In the lab, AgCl (cubic, Fm-3m) shows a formation enthalpy of -127 kJ/mol (298 K). Calculations on AgCl [F-43m] with r²SCAN yield an E_form of -0.57 eV atom⁻¹.

With GGA-PBE, we obtain for tetragonal NaBiSn₂O₆ [No. 99] an E_form of -1.46 eV atom⁻¹.

With GGA-PBE, we obtain for TaSiC2 [P3m1] an E_form of 0.07 eV atom⁻¹.

With MACE-MPA-0+D3(BJ) (machine-learned potential), we obtain for tetragonal CsBiZr₂O₆ [No. 123] an E_form of -2.65 eV atom⁻¹.

Calculations on MgZnW2O8 [P2] with TPSS (remark: doubtful: it includes the strain energy of another functional's geometry) yield an E_form of -2.15 eV atom⁻¹.

With BLYP, we obtain for hexagonal Lu₂F₃Cl₃ [No. 187] (remark: doubtful: it includes the strain energy of another functional's geometry) an E_form of -2.76 eV atom⁻¹.

With SCAN, we obtain for orthorhombic SiGe [No. 26] an E_form of 0.02 eV atom⁻¹.

With PBE+U, we obtain for monoclinic Na₃CrCo₂O₆ [No. 12] an E_form of -1.80 eV atom⁻¹.

With GGA-PBE, we obtain for trigonal HfVCr₄ [No. 164] an E_form of 0.00 eV atom⁻¹.

Calculations on La2InPbSi2 [Imm2] with MACE-MPA-0 (machine-learned potential) yield an E_form of -0.39 eV atom⁻¹.

Calculations on monoclinic BaSrNi₃F₁₀ [No. 12] with PBE+U yield an E_form of -3.08 eV atom⁻¹.

Calculations on tetragonal DyEuNi₂Pb [No. 136] with PBE+U yield an E_form of -0.30 eV atom⁻¹.

In experiments on SiO2 (α-quartz, P3121), the formation enthalpy is -911 kJ/mol (298 K). With revPBE, we obtain for high quartz (SiO₂) (remark: doubtful: it includes the strain energy of another functional's geometry) an E_form of -2.68 eV atom⁻¹.

Calculations on Cd2InN [Cmcm] with GGA-PBE yield an E_form of 0.44 eV atom⁻¹.

With SevenNet-0 (machine-learned potential), we obtain for trigonal HgZnSTe [No. 156] an E_form of -0.31 eV atom⁻¹.

With rev-vdW-DF2, we obtain for tetragonal ZrTaIrZn [No. 99] (remark: doubtful: it includes the strain energy of another functional's geometry) an E_form of -0.32 eV atom⁻¹.